Simulation summary

corundum-type In2S3, Ge_{In} center, substituted fraction x = 1/12; HSE06 (remark: doubtful); theoretical widest gap near the Fermi level: 0.659 eV; theoretical gap between filled and empty levels: 0.000 eV; net spin moment of the cell: 0.500 μB; largest spin moment on one atom: 0.113 μB [measured: undoped In2S3 (I41/amd): band gap = 1.96 eV]
TeSe (#123), (110)-oriented surface, d_slab = 11.5 Å; optB88-vdW; work function: 5.31 eV
rock-salt ScN (#225), (001)-oriented surface, d_slab = 6.8 Å; PBE; surface energy: 1.18 J/m²
PtAu (#187), (11-20)-oriented surface, d_slab = 9.7 Å; LDA; work function: 5.29 eV
Nb3WS3Se4Te (#8); r²SCAN+rVV10 (remark: doubtful: it includes the strain energy of another functional's geometry); formation energy: -0.92 eV per atom
Ga3As2Sb (#156), (11-20)-oriented surface, d_slab = 6.2 Å; vdW-DF-cx; ionization potential: 4.93 eV
ordered Si0.5Ge0.5 (#51), (100)-oriented surface, H-terminated 7.9 Å slab; HSEsol; electron affinity: 3.16 eV
HfZr2CN2 (#44); PBEsol; lattice constant a: 3.235 Å; lattice constant b: 4.564 Å; lattice constant c: 9.722 Å; density: 9.277 g/cm³; mean distance to the nearest neighbour: 2.274 Å; shortest distance between two atoms: 2.258 Å